Computed values

According to r2SCAN+rVV10, a Pca2_1 HfO2 (011) slab in vacuum (8 cation layers) (polar axis ∥ c, 1 (3 O → 2 N)/37 Å² per face) (remark: not checked against measurements; includes the effect of the field from its faces' net charge) has a half the slab's total excess 2D stress along the 5.22 Å lattice vector (tensile positive) of -1.49 N/m, an excess stress per surface transverse to the 5.22 Å cell edge (positive values tensile) of 4.19 N/m and an unsigned excess shear stress τ per film face along the cell's 5.22 Å side of 1.15 N/m.